Simulation summary

At the r2SCAN level, an O atom (bonded to 2 Ga and 1 Zn at 1.87 to 1.96 Å) in amorphous In-Ga-Zn-O (In:Ga:Zn = 1:2:1) (defect-free, quenched sample 7) (remark: such values missed their lab check; a learned potential made the glass; the sign means little, as η is near 1) shows a C_Q(¹⁷O) of 5.18 MHz and a ηQ of 0.93.
At the r2SCAN level, an O atom (bonded to 2 In, 1 Ga and 1 Zn; 2.81 Å from the defect) at interstitial H (charge -1; as H on metal; nearest metals Zn at 1.6 Å, In at 2.4 Å, Ga at 2.9 Å, In at 3.0 Å and In at 3.0 Å) in amorphous In-Ga-Zn oxide (In:Ga:Zn = 4:1:1) (remark: not checked against measurements; a learned potential made the glass; usually not the lowest form at this charge; without the cell's charged background, about 0.2 eV higher per unit of positive charge; with the core hole its sign may differ) shows an initial-state contribution to the O 1s binding energy shift from the average over O atoms in the defect-free film of -0.21 eV and an initial-state O 1s core-level binding energy shift relative to the same atom in the defect-free structure of -0.38 eV.
At the LAK with a full core hole on r2SCAN geometries level, an O atom (neighbours Zn at 1.91 Å (which has 3 O), Ga at 1.91 Å (3 O), Zn at 1.92 Å (4 O), Zn at 2.11 Å (4 O); 2.74 Å from the defect) at an O vacancy (charge 0; the missing O was bonded to 1 In, 1 Ga and 1 Zn; nearest metals In at 1.4 Å, Ga at 1.4 Å, Zn at 2.6 Å, Zn at 3.4 Å and Zn at 3.5 Å) in low-density amorphous InGaZnO4 (5.24 g/cm³) (remark: such values missed their lab check; a learned potential made the glass) shows a change in oxygen K-edge X-ray absorption onset energy from that of the same atom without the defect of -0.41 eV and a ΔE_centroid (O K-edge XAS, relative to the same atom without the defect) of 0.08 eV.
According to r2SCAN, an O atom (neighbours Zn at 1.94 Å (which has 3 O), Zn at 2.03 Å (4 O), In at 2.19 Å (6 O), In at 2.28 Å (6 O); 2.77 Å from the defect) at an O vacancy holding one H (charge -1; as H on metal; the missing O was bonded to 4 Zn; nearest metals Zn at 1.8 Å, Zn at 1.8 Å, Zn at 2.0 Å, Zn at 2.1 Å and Zn at 2.9 Å) in amorphous In-Zn oxide (In:Zn = 1:2) (remark: such values missed their lab check; a learned potential made the glass; it may ionize in a larger cell; metals trap two of the electrons, and in HSE06 such forms are almost never as stable as charge +1) has a C_Q(¹⁷O) of 2.47 MHz and a ηQ of 0.60.